LaNi2Si2N (P4/mmm)
functional: PBEsol
density of states within about 0.4 eV of the Fermi energy: 0.466 states/eV per atom

monoclinic Sc₅HfN₆ (C2/m), -1.5% uniaxial strain along [100]
functional: TM
density of states within about 0.4 eV of the Fermi energy: 0.122 states/eV per atom

tetragonal UPt₂In (I4/mmm)
functional: PBEsol
density of states within about 0.4 eV of the Fermi energy: 1.614 states/eV per atom
VRH shear modulus G: 22.44 GPa
aggregate Young's modulus Y (VRH): 64.36 GPa
maximum local spin moment: 1.428 Bohr magnetons
Poisson's ratio νH in the Hill approximation: 0.434
isotropic aggregate VP: 3.450 km s⁻¹

orthorhombic BeCu₂SnSe₄ (Ama2)
functional: LDA
density of states within about 0.4 eV of the Fermi energy: 0.349 states/eV per atom